When the (100) surface of TiRh2Sn (No. 139) (6.1 Å film) is calculated with r2SCAN+SOC, the density of states N(E) averaged over approximately EF ± 0.2 eV is 0.784 states/eV per atom.
We ran CAM-B3LYP on RbNbO3 (No. 160) and found that its calculated band gap Eg is 7.4 eV.